First-principles data

| formula | space group | case | functional | remark | result |
|---|---|---|---|---|---|
| Y₂IrO₆ | P4₂/mnm, No. 136 | - | r2SCAN | - | hull distance 74 meV/atom; atomization energy per atom 6.03 eV per atom; calculated density 6.38 g/cm³; ΔE_f with SOC -2.443 eV per atom |
| SrPdWO₆ | P312, No. 149 | temp. 600 K | r2SCAN | - | a-axis lattice thermal conductivity 2.8 W m⁻¹ K⁻¹; lattice contribution to the b-axis thermal conductivity 2.8 W m⁻¹ K⁻¹; lattice thermal conductivity along the c axis 1.5 W m⁻¹ K⁻¹ |
| CuAlCr₄S₈ | F-43m, No. 216 | - | r²SCAN and HSE06 | - | highest polar LO phonon frequency 452 1/cm |
| monoclinic Cu2GeS3 | Cc | - | r2SCAN | - | binding energy E_b of the Frohlich hole polaron 9 meV; electron polaron binding energy (Fröhlich model) 4 meV |
| NaBaPdH₃ | P6₃/mmc, No. 194 | n-type conduction | HSE06 + spin-orbit coupling | - | Seebeck coefficient α for a doping density of 1e+18/cm³ at 600 K -699 μV K⁻¹; Seebeck coefficient α for a doping density of 1e+19/cm³ at 600 K -501 μV K⁻¹; Seebeck coefficient α for a doping density of 1e+20/cm³ at 600 K -307 μV K⁻¹; Seebeck coefficient α for a doping density of 1e+21/cm³ at 600 K -137 μV K⁻¹ |
| Ca₂VO₄Cl | Pbcm, No. 57 | - | r2SCAN | without LO-TO splitting | highest-frequency Γ mode without LO–TO splitting 916 1/cm |
| Gd₂O₂Se | P-3m1, No. 164 | temp. 300 K | r2SCAN | - | a-axis lattice thermal conductivity 15 W m⁻¹ K⁻¹; lattice contribution to the b-axis thermal conductivity 15 W m⁻¹ K⁻¹; lattice thermal conductivity along the c axis 9.7 W m⁻¹ K⁻¹ |
| MoAlB MAB phase | Cmcm, No. 63 | - | r²SCAN + spin-orbit coupling | The undoped crystal's own electrons and holes change the coefficient by 10 μV/K or more up to 10²¹ per cm³ at 300 K, up to 10²¹ at 600 K and up to 10²¹ at 900 K, and the second set's often at heavier doping and lower temperature too. Those values, of which some even have their sign reversed, hang on the overlap, and on giving electrons and holes the same relaxation time. r2SCAN can close a real gap. HSE06 gives these bands no gap | intrinsic charge-carrier density (n_i, 300 K) 1.4e+21 cm⁻³; intrinsic charge-carrier density (n_i, 600 K) 1.5e+21 cm⁻³; intrinsic charge-carrier density (n_i, 900 K) 1.7e+21 cm⁻³ |
| high-temperature La₂WO₆ | - | - | r2SCAN | - | average on-site force constant of La 188 N/m; average on-site force constant of W 666 N/m; average on-site force constant of O 199 N/m |
| K₂CdAu₄S₄ | Ibam, No. 72 | - | r2SCAN | - | ε_s 9.3 |
| NiSbF | Pmmn, No. 59 | - | r2SCAN | has imaginary modes; without LO-TO splitting | highest-frequency Γ mode without LO–TO splitting 375 1/cm |
| K₂AgAuTe₂ | P-6m2, No. 187 | - | r²SCAN+rVV10 | - | average K vibrational frequency ω_av 110 1/cm; average Ag vibrational frequency ω_av 86 1/cm; average Au vibrational frequency ω_av 60 1/cm; average Te vibrational frequency ω_av 98 1/cm |
| wurtzite CdTe | P63mc | - | r²SCAN + spin-orbit coupling | The undoped crystal's own electrons and holes change the coefficient by 10 μV/K or more up to 10¹⁸ per cm³ at 900 K, and the second set's often at heavier doping and lower temperature too. Those values hang on the gap, and on giving electrons and holes the same relaxation time. r2SCAN usually makes a gap too narrow. HSE06 gives these bands a gap of 1.32 eV | thermopower S (undoped, a direction, 600 K) -616 μV K⁻¹; thermopower S (undoped, a direction, 900 K) -408 μV K⁻¹; thermopower S (undoped, c direction, 600 K) -687 μV K⁻¹; thermopower S (undoped, c direction, 900 K) -448 μV K⁻¹ |
| Ge3N4 | P31c | - | r2SCAN | - | Froehlich coupling parameter of the electron polaron 0.682; polaron binding energy for electrons 56 meV; e⁻ polaron eff. mass 0.30 m₀; ⟨ħω_LO⟩ 82 meV |
| HgGa4P4Se | R3m | holes | HSE06 + spin-orbit coupling | - | Seebeck coefficient α for a doping density of 1e+18/cm³ at 900 K 592 μV K⁻¹; Seebeck coefficient α for a doping density of 1e+19/cm³ at 900 K 396 μV K⁻¹; Seebeck coefficient α for a doping density of 1e+20/cm³ at 900 K 213 μV K⁻¹; Seebeck coefficient α for a doping density of 1e+21/cm³ at 900 K 87 μV K⁻¹ |
| Ag₂MnGeS₄ | I-4, No. 82 | - | r2SCAN | - | % change in a per 1% change in cell volume 0.31; axial strain ε_c (%) at a volume strain of 1% 0.38 |
| Zr(SeO3)2 | P-3m1 | - | HSE06 | - | electronic dielectric constant 3.45; refr. index 1.86; birefringence 0.250; electronic zero-frequency reflectivity R(0) 0.090; electronic polarizability 15.0 Å³ per formula unit |
| BiScF₆ | R-3, No. 148 | - | r2SCAN | - | average on-site force constant of Bi 224 N/m; average on-site force constant of Sc 306 N/m; average on-site force constant of F 88 N/m |
| AgAuSe₄ | P2/c, No. 13 | temp. 300 K | r2SCAN | - | a-axis lattice thermal conductivity of a single 100 nm grain 1.0 W m⁻¹ K⁻¹; lattice contribution to the thermal conductivity along b within one grain of size 100 nm 0.53 W m⁻¹ K⁻¹; c-axis lattice thermal conductivity of a single 100 nm grain 1.4 W m⁻¹ K⁻¹ |
| RhNbO₄ | I4₁md, No. 109 | - | r2SCAN | without LO-TO splitting | highest-frequency Γ mode without LO–TO splitting 812 1/cm |
| In3SbTe2 | Immm | - | PBEsol + spin-orbit coupling | - | T_c using a Morel–Anderson pseudopotential μ* of 0.10 0.49 K; T_c using a Morel–Anderson pseudopotential μ* of 0.16 0.00 K |
| AgCO₂ | P2₁/c, No. 14 | hole transport | HSE06 + spin-orbit coupling | - | Seebeck coefficient α for a doping density of 1e+18/cm³ at 600 K 832 μV K⁻¹; Seebeck coefficient α for a doping density of 1e+19/cm³ at 600 K 633 μV K⁻¹; Seebeck coefficient α for a doping density of 1e+20/cm³ at 600 K 435 μV K⁻¹; Seebeck coefficient α for a doping density of 1e+21/cm³ at 600 K 236 μV K⁻¹ |
| YMo₂SbO₉ | C2/c, No. 15 | - | r2SCAN | - | wavenumber of the most intense infrared band 897 1/cm; band strength A of the most intense IR absorption 1745 km/mol; IR intensity summed over all modes 11439 km/mol; highest polar LO phonon frequency 996 1/cm |
| PS3F | Pc | - | r²SCAN+rVV10 and r²SCAN | - | elastic modulus c44 3.7 GPa; elastic modulus c55 5.8 GPa; elastic modulus c66 2.0 GPa; elastic modulus c15 -5.8 GPa; elastic modulus c25 -2.8 GPa; elastic modulus c35 3.2 GPa |